First-principles data

Formula, Space group, System, Theory, Remark, Result
Sn3Ge, "C2/m, #12", under uniaxial strain of +0.75% in the [100] direction, DFT (PBEsol), -, electronic density of states near the Fermi level (within about 0.2 eV) 0.457 states/eV per atom; energy difference ΔE with respect to the unstrained lattice 0.303 meV atom⁻¹; uniaxial stress (tension positive) 0.623 GPa
Nb3Sb, "Pm-3n, #223", -, DFT (r2SCAN), -, electronic density of states near the Fermi level (within about 0.2 eV) 0.543 states/eV per atom
rock-salt LaTe, "Fm-3m, #225", -, DFT-LDA, -, electronic density of states near the Fermi level (within about 0.2 eV) 0.560 states/eV per atom; mean Fermi speed 8.376 10⁵ m/s
CuTiO2, "R-3m, #166", under biaxial strain of +4.5% in the (0001) plane, WC, -, electronic density of states near the Fermi level (within about 0.2 eV) 0.803 states/eV per atom; mean Fermi speed 2.059 10⁵ m/s
WMoN2, "P-3m1, #164", "+3% [0001] uniaxial strain, lateral dimensions fixed", PW91, -, electronic density of states near the Fermi level (within about 0.2 eV) 0.489 states/eV per atom; mean Fermi speed 6.871 10⁵ m/s
Si7C, "P-43m, #215", under biaxial strain of -1.5% in the (001) plane, DFT-LDA, -, electronic density of states near the Fermi level (within about 0.2 eV) 0.071 states/eV per atom; energy difference ΔE with respect to the unstrained lattice 4.984 meV atom⁻¹; direction-averaged in-plane stress σip (positive for tension) -3.135 GPa
Pb3C2Ge, "I-4m2, #119", -, DFT (PBE), doubtful, electronic density of states near the Fermi level (within about 0.2 eV) 0.238 states/eV per atom
AgCuPdSn, "Pm, #6", -, vdW-DF-cx, -, electronic density of states near the Fermi level (within about 0.2 eV) 0.359 states/eV per atom
HfSi3C2Ge2, "Amm2, #38", under 10 GPa, DFT (PBEsol), -, electronic density of states near the Fermi level (within about 0.2 eV) 0.189 states/eV per atom
RhAl5, "Amm2, #38", -, DFT-LDA, -, electronic density of states near the Fermi level (within about 0.2 eV) 0.405 states/eV per atom
LaRhGe3, "I4mm, #107", under biaxial strain of +3% in the (110) plane, optB88-vdW, -, electronic density of states near the Fermi level (within about 0.2 eV) 0.315 states/eV per atom; energy difference ΔE with respect to the unstrained lattice 16.88 meV atom⁻¹; direction-averaged in-plane stress σip (positive for tension) 4.150 GPa
HgBi2, P6/mmm, -, PBE+SOC, -, electronic density of states near the Fermi level (within about 0.2 eV) 0.520 states/eV per atom; mean Fermi speed 7.757 10⁵ m/s
PdVGeSi, "Pm, #6", -, DFT (PBEsol), -, electronic density of states near the Fermi level (within about 0.2 eV) 0.566 states/eV per atom
AuAlSn2, "P-3m1, #164", -, DFT (PBE), -, electronic density of states near the Fermi level (within about 0.2 eV) 0.385 states/eV per atom; mean Fermi speed 7.379 10⁵ m/s
Ti4NbN5, "R-3m, #166", "+3% [0001] uniaxial strain, lateral dimensions fixed", DFT-LDA, -, electronic density of states near the Fermi level (within about 0.2 eV) 0.413 states/eV per atom; energy difference ΔE with respect to the unstrained lattice 13.37 meV atom⁻¹; uniaxial stress (tension positive) 15.22 GPa
InVSi2S2, "P4mm, #99", -, DFT (PBE), -, electronic density of states near the Fermi level (within about 0.2 eV) 0.484 states/eV per atom; near-EF spin polarization 44.22 %; largest local magnetic moment (spin contribution) 0.726 μB